hexagonal La2O3 [P-3m1], missing La atom next to a Si-for-La substitution (v_La–Si_La), q = -1, S = 1/2, approximately C1 symmetry by DD-PBE0 on HSE06 geometries (remark: this charge is never the stable one) -> sum of La atomic spin populations -0.02 electrons, sum of O atomic spin populations 1.02 electrons, sum of Si atomic spin populations 0.00 electrons